Computed values

At the HSE06 on r2SCAN geometries level, an O atom (bonded to 2 In and 1 Ga; 3.80 Å from the defect) at an O vacancy (charge 0; the missing O was bonded to 2 In and 2 Ga; nearest metals Ga at 1.3 Å, In at 1.9 Å, In at 2.2 Å, Ga at 2.6 Å and Ga at 3.6 Å) in amorphous oxide of In and Ga in the atomic ratio 1:1 (remark: such values missed their lab check; a learned potential made the glass) shows a C_Q (e²qQ/h) of ¹⁷O of 3.66 MHz.